compound	symmetry	case	functional	remark	result
second transition state in the aqueous cleavage of the Si-Si bond of Si(SiH3)(OH)F-SiH3 (a cluster model of silicon) by OH⁻	-	3 further explicit waters, etchant at 1 mol/L, associative path; at this point: Si-Si breaks	ωB97M-V/SMD//B3LYP-D4	-	Wiberg bond index of the Si–Si bond to the leaving group 0.24; IAO net charge q(Si) of the central atom 1.50 e; IAO charge on the leaving Si -0.23 e
TiO2 (rutile, P4₂/mnm, clean (110) surface)	-	reaction Ti* + Hhfac(g) → Ti(hfac)* + H* (on O) at a top Ti atom (originally bonded to 5 O), surface unit cell of 1.15 nm²	HSE06-D3(BJ)//r²SCAN+rVV10	not checked against measurements; sensitive to the slab's thickness	reaction energy of the ligand's uptake -2.19 eV
gaseous SeCl(OEt)⁻	-	doublet, anion of: chloro(ethoxo)selenium	ωB97X-D3(BJ)	-	zero-point vibrational energy 1.921 eV
*CHICO + *O → *CICO + *OH on Ru(0001)	-	-	rev-vdW-DF2	further bonds break past the saddle	transition-state C–H bond length for the bond being broken 1.47 Å; H···O distance in the TS geometry (bond making) 1.17 Å; magnitude of the imaginary frequency at the transition state in the rigid-slab approximation 1133 cm^-1; net Bader charge on the adsorbate in the activated complex -1.32 e; zero-point vibrational energy correction to the forward reaction barrier -0.16 eV
the second transition state in the aqueous cleavage of the Si-N bond of Si(NH2)3-NH2 (a cluster model of silicon nitride) by NH2OH (by its O)	-	3 further explicit waters, etchant at 1 mol/L, associative path; at this point: Si-N breaks	ωB97M-V/SMD//B3LYP-D4	-	Wiberg bond order (WBO) of the silicon–nitrogen bond to the leaving group 0.06; IAO net charge q(Si) of the central atom 1.79 e; IAO charge on the leaving N -0.87 e
a-In–Ga–Zn–O with cation ratio In:Ga:Zn = 3:1:1	-	O atom (bonded to 4 In; 3.29 Å from the defect) at an O vacancy holding one H (charge +1; as H on metal; the missing O was bonded to 2 In and 1 Zn; nearest metals In at 1.9 Å, In at 2.2 Å, Zn at 3.0 Å, Ga at 3.2 Å and In at 3.7 Å)	DFT (r2SCAN)	not checked against measurements; a learned potential made the glass; includes a lasting rearrangement of the glass; without the cell's charged background, about 0.2 eV higher per unit of positive charge; with the core hole its sign may differ	O 1s binding energy shift in the initial-state approximation, relative to the O mean in the pristine film 0.17 eV; O 1s binding energy shift in the initial-state approximation, relative to the same atom without the defect 0.01 eV
tantalum dioxide (TaO2)	I4_1/a, #88	-	r²SCAN+rVV10//rev-vdW-DF2	not checked against measurements	free energy of formation at 200 °C from solid tantalum and O2 gas at 1 bar, with harmonic phonons -2.580 eV/atom; free energy of formation at 300 °C from solid tantalum and O2 gas at 1 bar, with harmonic phonons -2.518 eV/atom; free energy of formation at 400 °C from solid tantalum and O2 gas at 1 bar, with harmonic phonons -2.458 eV/atom
indium gallium zinc oxide (ZnInGaO4)	R3m, #160	boron incorporated on the indium sublattice, mean over crystal directions, ordered approximant, uncharged defects at 1 x 10^20/cm3, boron relaxed out of the substitutional site, much like a close vacancy–interstitial pair	r²SCAN + T-matrix and Boltzmann transport	this method missed its lab check; the real, disordered material conducts heat much less well; probably a little high, from the phonon mesh	phonon thermal conductivity degradation (T = 300 K) 30 %; extra thermal resistivity at T = 300 K 17 m K/kW
CHNH adsorbed on Si-terminated HfSi(210) (axes b < c < a)	-	-	rev-vdW-DF2	this method missed its lab check	E_form (ref. CH4(g), NH3(g), H2(g)) 0.96 eV
monoclinic hafnium oxide	-	complex of sulfur incorporated on the oxygen sublattice and an interstitial hydrogen atom, defect charge +3, O site with CN = 3, C1 point symmetry	DFT (r2SCAN)	-	length of the defect's H-O bond 0.977 Å; H···O distance from the defect H atom to the nearest acceptor it points toward 1.894 Å; length of the defect's S-O bond 1.697 Å; total spin magnetic moment 0 Bohr magnetons
beta-gallium oxide	C2/m, #12	gallium–oxygen divacancy, charge 0, spin 1/2, on the Ga site with 4 O at a mean 1.84 Å and the O site with 3 Ga at a mean 1.91 Å, about Cs symmetry, nucleus: Ga with 6 O at 1.96 to 2.03 Å, part of the defect, 3.67 Å from the atom with the most spin	PBEsol on HSE06 geometries	-	nuclear quadrupole coupling constant (NQCC) of gallium-69 18.0 MHz; net spin within the atom's Voronoi cell -0.001 electrons
amorphous MoO3 slab with a surface OH density of 4.1 per nm², modeling the native oxide on molybdenum	-	(ethylcyclopentadienyl)(pyrrolyl)ruthenium adsorbed, 1.46 nm² slab cell, gas phase at 10 Pa	transition-state theory on r²SCAN+rVV10	not checked against measurements; one patch of a glass that a learned potential made	common logarithm of the fraction of sites occupied by the intact molecule at equilibrium at 250 °C, disregarding reactions -1.3
transition-state structure for O diffusing into RhAl(110) (Al/Rh termination)	-	the most weakly bound atom of an adsorbed layer of 5.3 O atoms/nm² (4 per cell), with the others left on the surface, between its most stable site up to 2.15 Å deep and that 2.15 to 4.3 Å deep	rev-vdW-DF2	-	maximum displacement of a substrate atom due to all O atoms in the supercell 0.43 Å; O-induced host strain energy (supercell total for all O atoms) 2.21 eV
polar orthorhombic (Pca21) Hf0.5Zr0.5O2 with Ca on 3.12% of the cation sites and compensating vacancies on 1.56% of the O sites	-	(001) film at +1% biaxial strain, one quasi-random Zr16Hf15CaO63 cell	r²SCAN+rVV10	-	effective coordination number of oxygen 3.4; mean O bond length 2.144 Å
SiGe etching by aqueous HF2⁻ plus NH4⁺ (cluster Ge(SiH3)(OH)2-SiH3, Ge-Si bond broken)	-	associative reaction path, 1 M etchant as a preformed complex, 3 added explicit waters	PBE0-D3(BJ)/SMD//B3LYP-D4	this method missed its lab check; the change with temperature is unreliable; ωB97M-V's barriers for Ge and SiGe are far above those from measured etch rates	decadic logarithm of the Eyring–Polanyi rate per bond in s⁻¹ at 80 °C with the pre-formed etchant complex at 1 mol dm⁻³ -7.9
clean TiN(100) surface	-	C atom (bonded to H and 2 C; one of 2 alike) of intact adsorbed CoCp(CO)2, adsorbate coverage of 0.86 per nm²	r²SCAN on r²SCAN+rVV10 geometries	partly dissociated, with a bond stretched by over 18%	atoms-in-molecules (AIM) charge on C in the ground state 0.01 e; net Bader charge of the core-ionized carbon atom, core-hole charge included -1.25 e; change in adsorbate Bader electron population from the ground state to the core-hole state (overestimates electron transfer) 0.66; range of initial-state C 1s core-level shifts among like atoms (max − min) 0.32 eV
bare Mo(110) surface	-	reaction HfCp2Cl2 → C10H9Cl2Hf* + H* (by C-H scission; HfCp2Cl2 = dichlorobis(cyclopentadienyl)hafnium), 1.12 nm² slab cell, gas phase at 10 Pa	transition-state theory on r²SCAN+rVV10	this method missed its lab check on sticking probabilities; from a constrained structure, not a true saddle; with estimated vibrations	lg(r_net / s⁻¹) per site, competing pathways excluded, T = 150 °C 4.1; lg(r_net / s⁻¹) per site, competing pathways excluded, T = 250 °C 4.1; lg(r_net / s⁻¹) per site, competing pathways excluded, T = 350 °C 4.0; lg(r_net / s⁻¹) per site, competing pathways excluded, T = 450 °C 4.0
the reaction CH3* → CH2* + H* on Sc/Si-terminated ScSi(010) (axes c < a < b)	-	-	rev-vdW-DF2	the program warned about an electronic state	transition-state C–H bond length for the bond being broken 1.81 Å; magnitude of the imaginary frequency at the transition state in the rigid-slab approximation 961 cm^-1; net Bader charge on the adsorbate in the activated complex -1.22 e; zero-point vibrational energy correction to the forward reaction barrier -0.18 eV
aniline adsorbed on Ge(100)-(2×1), with one H on each dimer atom	-	coverage 0.78 per nm², intact	r²SCAN+rVV10	-	E_def,surf 0.01 eV; E_def(adsorbate) 0.00 eV; E_int between the deformed adsorbate and surface -0.40 eV; ΔE_c,nl on adsorption (nonlocal dispersion term) -0.27 eV
acid dissociation HSO3⁻ ⇌ SO3²⁻ + H⁺ in aqueous solution	-	ligand, in any protonation state: sulfite	ωB97M-V/C-PCM//B3LYP-D4 with no outer waters and a literature proton hydration energy	the same calculation in ωB97M-V/SMD missed its lab check	acid dissociation constant (pKa) at 25 °C 17.7
substrate-free Hf0.5Zr0.5O2 film 6 cation layers thick, cut parallel to the (101) plane of the tetragonal P42/nmc crystal	-	indexed on a 3.6 × 3.6 × 5.2 Å cell, Hf and Zr in alternate planes, bare, doped with 2 La for Hf and 1 O vacancy per 45 Å² cell, dopants in the second cation layer	r²SCAN on r²SCAN+rVV10 geometries	the same calculation in r2SCAN+rVV10 missed its lab check; the doped film is only metastable; includes the doped film's leaving its phase with the dopants in the middle	segregation energy, E(La at site) − E(La at slab centre) 0.019 eV per La
wurtzite AlN co-doped with Ca (8.33% of cation sites) and Ta (4.17% of cation sites)	-	zero pressure, one Al42Ca4Ta2N48 SQS	r²SCAN+rVV10	-	√(C_33^D/ρ) 9.54 km s⁻¹
wurtzite AlN with Lu on 8.33% of the cation sites	-	stress-free, one quasi-random Al44Lu4N48 cell, uniform polarization reversal through the layered hexagonal structure	DFT-PBEsol	the same calculation in r2SCAN+rVV10 missed its lab check; real films switch at far lower fields	forward intrinsic coercive field (maximum-slope estimate from the switching path) 23.4 MV/cm; intrinsic switching field from the maximum slope of the energy path, backward 23.4 MV/cm
silicon (Si)	-	complex of a substitutional bismuth dopant and an interstitial carbon atom, charge +1, Cs symmetry, local vibrational mode: the 2nd highest of 3, mainly a stretch of Si-C	DFT (r2SCAN)	-	kinetic energy distribution (KED) fraction for the C atom in the defect 0.75; squared amplitude of the normalized mass-weighted eigenvector on a Si atom 1.74 Å from the defect C 0.23; vibration angle of the defect's C atom from a ⟨100⟩ direction 2 degrees
a-In–Ga–Zn–O with cation ratio In:Ga:Zn = 4:1:1	-	In atom (bonded to 5 O; 2.50 Å from the defect) at interstitial H (charge +1; as a hydroxyl; nearest metals In at 2.5 Å, In at 2.6 Å, In at 2.8 Å, Ga at 3.1 Å and In at 3.1 Å)	DFT (r2SCAN)	such values missed their lab check, which had only other elements; a learned potential made the glass	¹¹⁵In C_Q 82 MHz; η_Q 0.10
bare rutile SnO2(110)	-	reaction MoO2Cl2 → MoO2Cl* + Cl* (dissociative adsorption), surface cell area 1.29 nm²	r²SCAN+rVV10	sensitive to the slab's thickness	d(Mo-O) of the new bond, product 1.88 Å; d(Cl-Sn) of the new bond, product 2.36 Å
α-cristobalite SiO2(101) surface with 4.9 single silanol groups per nm²	-	band of the O-H stretch of OH bonded to Si (3 modes per cell) at the reacting site before the step O-H* + HfCl4 → O-HfCl3* + HCl, 1.6 nm² supercell	rev-vdW-DF2	-	bond length averaged over the stretching bonds 0.976 Å
SiO2/4H-SiC structure with polar interfaces	-	O atom (bonded to 2 Si at 1.58 to 1.75 Å with an angle of 155°; 2.3 Å from the defect's centre; 1.6 Å into the amorphous SiO2 from the interface at the C face (000-1) of 4H-SiC) at interstitial H (charge -1; 1.7 Å into the amorphous SiO2 from the interface at the C face (000-1) of 4H-SiC) in a stack	hybrid DFT (HSE06)	one small model of the interface; atoms move off their sites	IAO atomic charge of oxygen in the electronic ground state -0.93 e
antipolar orthorhombic ZrO2 (Pbca) with 12.5 cat.% Gd, 6.25 cat.% Ge and charge-compensating oxygen vacancies (3.12% of O sites)	-	zero pressure, one Zr26Gd4Ge2O62 SQS	r²SCAN+rVV10	-	average Bader charge per Gd atom 2.22 e; average Bader charge per Zr atom 2.68 e; average Bader charge per Ge atom 2.48 e; average Bader charge per O atom -1.35 e
loss of one H atom from adsorbed SiHI to the surface, forming SiI* and H*, on Si-terminated NbSi2(10-12)	-	-	harmonic transition-state theory on RPBE//rev-vdW-DF2	a pose with a barely broken bond is lower	300 °C reverse rate constant per site at unit coverages, log10(k/s⁻¹) 9.3
Rh adatom on Rh(111), 3% biaxial tension	-	-	transition-state theory on r²SCAN+rVV10 with PBEsol's prefactor	not checked against measurements; functionals disagree on its spin; the slab's magnetism may be an artefact	single-path hopping rate in the most favorable direction at 25 °C 5e+08 s⁻¹; single-path hopping rate in the most favorable direction at 100 °C 3e+09 s⁻¹; single-path hopping rate in the most favorable direction at 250 °C 2.3e+10 s⁻¹; single-path hopping rate in the most favorable direction at 400 °C 6.9e+10 s⁻¹
gas-phase dissociative electron attachment e⁻ + 1,4-C6H4F2 → C6H4F⁻ (SMILES Fc1cc[c]cc1) + F	-	parent molecule: 1,4-difluorobenzene	PBE0-D3(BJ)//ωB97X-D3(BJ)	not checked against measurements	thermodynamic energy threshold E_thr at 0 K 4.23 eV